The reaction Ru(C6H6)(chd) → Ru(C6H6)* + chd (Ru(C6H6)(chd) = (benzene)(1,3-cyclohexadiene)ruthenium) on hydroxylated ZrO2(-111) in the monoclinic phase, with 4.5 bridging OH/nm² (cell footprint 1.33 nm²) was studied in r2SCAN+rVV10, where its length of the new Ru-O bond in the product equals 2.17 Å.